First-principles data

bare a-InGaZnO₄, surface Ga atom (bonded to 3 O, and to Cl of the adsorbate; 1.1 Å below the adsorbate-free surface's top heavy atom) beside reacted SiCl4 (split into Cl3Si (on O and Zn) and Cl (on Ga)), coverage 0.86 per nm² / HSE06 ΔSCF on r²SCAN+rVV10 geometries (remark: its lab check passed, but had no case like this; one small patch, and a learned potential made the glass; other products may be lower) / E_B(Ga 2p3/2) − E_B(substrate Ga 2p3/2): 0.66 eV